First-principles data

CrNiRh [C2/c] / r2SCAN meta-GGA / theoretical density: 9.52 g/cc / formation energy ΔE_cp relative to the most competing phases: 60 meV per atom / cohesive energy E_c: 4.57 eV/atom / total DOS at the Fermi energy: 1.02 per eV per atom